DFT results

At the GGA-PBEsol level, AuPdV2S4 (P312, no. 149) shows a density of states within about 0.4 eV of the Fermi energy of 0.438 states/eV per atom.

According to r²SCAN, La8Pt2Se2TeS3 (C2/m) (-1.5% biaxial strain in the (100) plane) has a density of states within about 0.4 eV of the Fermi energy of 0.618 states/eV per atom, a strain energy per atom of 6.781 meV atom⁻¹ and an average in-plane stress (tensile positive) of -2.741 GPa.

At the GGA-PBEsol level, BiAg8Ca2Sb (P-4m2, no. 115) (applied [100]–[001] shear of +6.75%) shows a density of states within about 0.4 eV of the Fermi energy of 0.335 states/eV per atom, a strain energy per atom of 10.08 meV atom⁻¹ and a τ of 2.272 GPa.

At the r²SCAN level, C14 Os2Y ((0001) in-plane biaxial strain of +1.2%) shows a density of states within about 0.4 eV of the Fermi energy of 0.917 states/eV per atom and an average in-plane stress (tensile positive) of 2.811 GPa.

According to LDA, W8V3Ti (P-4m2, no. 115) has a density of states within about 0.4 eV of the Fermi energy of 1.158 states/eV per atom, a spin polarisation in the vicinity of the Fermi level of 6.69 % and a maximum local spin moment of 0.341 μ_B.

At the optPBE-vdW level, Zn2Au2Ba3P4 (P-3m1, no. 164) ((0001) in-plane biaxial strain of -2%) shows a density of states within about 0.4 eV of the Fermi energy of 0.190 states/eV per atom and an average in-plane stress (tensile positive) of -2.300 GPa.

At the r²SCAN level, Gd3CdO (R-3m, no. 166) (-3% [0001] uniaxial strain) shows a density of states within about 0.4 eV of the Fermi energy of 0.638 states/eV per atom, a maximum local spin moment of 7.094 μ_B, a strain energy per atom of 7.355 meV atom⁻¹ and a σ_uniaxial (tensile > 0) of -3.535 GPa.

At the PBEsol+SOC level, CdLa3O4 (Pm-3m, no. 221) shows a density of states within about 0.4 eV of the Fermi energy of 0.362 states/eV per atom.

At the GGA-PBEsol level, GaZnPdIr2FeTi2 (I212121, no. 24) shows a density of states within about 0.4 eV of the Fermi energy of 0.367 states/eV per atom, a spin polarisation in the vicinity of the Fermi level of 8.78 % and a maximum local spin moment of 0.469 μ_B.

According to r²SCAN, LiBi3O8 (C2/m) has a density of states within about 0.4 eV of the Fermi energy of 0.105 states/eV per atom.

At the HSE level, Hf7Ga2O6 (C2/m) shows a density of states within about 0.4 eV of the Fermi energy of 0.190 states/eV per atom.

According to HISS, Pt7Mo6 (R-3m, no. 166) (cell parameters taken from Ta6Pt7) has a density of states within about 0.4 eV of the Fermi energy of 0.580 states/eV per atom.

According to MGGAC, W2Pb2S5Se3 (P3m1) (at 2 GPa) has a density of states within about 0.4 eV of the Fermi energy of 0.365 states/eV per atom.

According to vdW-DF2, Cd3SeTe2 (C2/c, no. 15) has a density of states within about 0.4 eV of the Fermi energy of 0.342 states/eV per atom.

According to GGA-PBEsol, CuMnZr2 (Immm, no. 71) has a density of states within about 0.4 eV of the Fermi energy of 0.878 states/eV per atom and an energy relative to the P4/mmm ordering with 33% unlike pairs of 22.16 meV atom⁻¹.

At the HSE level, CoRuZr2 (R-3m, no. 166) (remark: not the ground state) shows a density of states within about 0.4 eV of the Fermi energy of 0.438 states/eV per atom and a maximum local spin moment of 1.854 μ_B.

According to r²SCAN, Al7Pd3 (Im-3m, no. 229) (remark: doubtful) has a density of states within about 0.4 eV of the Fermi energy of 0.236 states/eV per atom.

At the r²SCAN level, ZnMg2Li9O3 (P-3m1, no. 164) shows a density of states within about 0.4 eV of the Fermi energy of 0.385 states/eV per atom.

According to r²SCAN, Lu2LaO4 (Cmcm, no. 63) has a density of states within about 0.4 eV of the Fermi energy of 0.205 states/eV per atom, a Hill shear modulus of 80.14 GPa, an isotropic Young's modulus in the Voigt–Reuss–Hill (VRH) scheme of 205.4 GPa, a Poisson's ratio νH in the Hill approximation of 0.282, an aggregate compressional wave velocity VP of 5.325 km s⁻¹ and an aggregate shear-wave velocity VS of 2.935 km s⁻¹.

At the rVV10 level, C18H8N4Se2 (C2/m) (at 1 GPa) shows a density of states within about 0.4 eV of the Fermi energy of 0.186 states/eV per atom.

According to LDA, Sn4Si3 (R3m, no. 160) has a density of states within about 0.4 eV of the Fermi energy of 0.112 states/eV per atom.

At the rVV10 level, C8H7Cl4N2O2 (P21/m, no. 11) (under 1.5 GPa pressure) shows a density of states within about 0.4 eV of the Fermi energy of 0.051 states/eV per atom.

According to r²SCAN, Ti3Si3CN5 (P3m1, no. 156) has a density of states within about 0.4 eV of the Fermi energy of 0.263 states/eV per atom.

At the LDA level, Co4TiZr3Ge4 (Pm, no. 6) (uniaxial [100] strain of +2.4%, laterally clamped) shows a density of states within about 0.4 eV of the Fermi energy of 0.745 states/eV per atom.